First-principles data

1. a free-standing (001) film of 6 cation layers cut from tetragonal (P42/nmc) HfO2, indexed on a 3.6 × 3.6 × 5.2 Å cell, with 1 × (O replaced by 2 F) on each face per 25 Å² cell: r2SCAN+rVV10 (remark: not checked against measurements; the film left that phase as it relaxed, and what it became depends on the search; the bare film is only metastable) oxygen-to-fluorine substitution energy of the bare film per O replaced by 2 F (reactant HF, byproduct H₂O, negative if favorable) -3.102 eV
2. free-standing ZrO₂ slab (parent phase: polar orthorhombic Pca21, orientation: (101), cation layers: 8), c as the polar axis, 1×2 slab, 1 O²⁻ removed from the negative side and placed on the positive side in each 74 Å² cell: LDA on r2SCAN+rVV10 geometries (remark: not checked against measurements; the bare film is only metastable) energy change relative to the bare film per pair of surface charges added (negative = favorable) -1.473 eV